Within HISS, a Mn-on-Ni substitution in Ni-Ga compound NiGa<sub>5</sub> [I4/mcm, tetragonal] (1 in 4) (remark: doubtful) is found to have a density of states N(E) averaged over approximately E<sub>F</sub> ± 0.4 eV of 0.228 states/eV per atom.